{"compound": "H-passivated GaN(000-1)", "system": "reaction GaCl(g) + H* → GaHCl* (insertion in a surface bond) at a surface N atom, H adatoms at 0.75 per surface atom, 1.05 nm² cell", "method": "r²SCAN+rVV10", "q_Bader of the reacting N atom at the TS [e]": -1.55, "q_Bader of the reacting H atom at the TS [e]": -0.05, "q_Bader of the reacting Ga atom at the TS [e]": 1.09}